First-principles data

V_O near the interfaces of SiO2 on polar-terminated Al0.25Ga0.75N, d = 1.8 Å into a-SiO2 from interface 2 (Al0.25Ga0.75N N face (000-1) / SiO2), site bonded to 1×Ga + 1×Si; HSE (remark: one site in one model; a metastable level; the defect moves or rebonds away from this site; not converged with the cell's size; this method missed its lab check); +2/+1 trap level above the Al0.25Ga0.75N valence band edge: 3.02 eV; EC − Et (+2/+1, Al0.25Ga0.75N): 0.70 eV; trap energy ET − EV for the +2/+1 transition, with respect to the a-SiO2 valence band: 3.88 eV; conduction band minimum of amorphous SiO2 minus the (+2/+1) charge transition level: 3.59 eV; +1/0 trap level above the Al0.25Ga0.75N valence band edge: 1.36 eV; EC − Et (+1/0, Al0.25Ga0.75N): 2.36 eV
an N dangling bond (backed by two Si and one Al) with Se in place of the N near the interface of Si3N4 on the polar faces of Al0.25Ga0.75N, 1.1 Å into the amorphous Si3N4 from interface 1, the metal face, (0001), of Al0.25Ga0.75N against Si3N4; TASK (remark: one site in one model; one charge is only metastable; the glass itself may hold the carrier; involves a charge at which the stack's own anions bond to each other; the defect moves or rebonds away from this site; the carrier is trapped on other atoms nearby; the same calculation in HSE06 missed its lab check); +2/+1 trap level above the Al0.25Ga0.75N valence band edge: 0.04 eV
interstitial O atom near the interface of Al2O3 with Al0.25Ga0.75N(0001), 5.9 Å into the Al0.25Ga0.75N from interface 1, the Ga face, (0001), of Al0.25Ga0.75N against Al2O3, bonded to 1 Al + 3 Ga at charge +2, bonded to 1 Al + 2 Ga at charge -2; HSE (remark: one site in one model; includes a wider rearrangement of the stack; the defect moves or rebonds away from this site; this method missed its lab check); +2/0 trap level above the Al0.25Ga0.75N valence band edge: 1.59 eV; EC − Et (+2/0, Al0.25Ga0.75N): 2.12 eV; trap energy ET − EV for the +2/0 transition, with respect to the a-Al2O3 valence band: 1.80 eV; conduction band minimum of amorphous Al2O3 minus the (+2/0) charge transition level: 3.64 eV